Calculated properties

* ZnInGaO4 in R3m, Ag_In, ordered configuration, charge state 0, spin S = 2/2: HSE06 (partly with r2SCAN force constants) + T-matrix (remark: not checked against measurements; leaves out scattering by the defect's spin or reorientation; the change in the bonds probably reaches beyond the atoms calculated; the real, disordered material conducts heat much less well) lowest resonance frequency of phonon scattering from scattering phase shifts, sharp and broad resonances alike 3.5 THz
* 4H-SiC, Cl_i, 4H, q = +1: PBEsol (partly with r2SCAN force constants) + T-matrix (remark: not checked against measurements; the defect's scattering is probably a little low; a charged defect's resonance can depend on the cell's size) lowest resonance frequency of phonon scattering from scattering phase shifts, sharp and broad resonances alike 4.6 THz
* C in Fd-3m, Te on C's site, charge +2: HSE06 (partly with r2SCAN force constants) + T-matrix (remark: not checked against measurements; from a small supercell, whose images affect the defect strongly) lowest resonance frequency of phonon scattering from scattering phase shifts, sharp and broad resonances alike 6.7 THz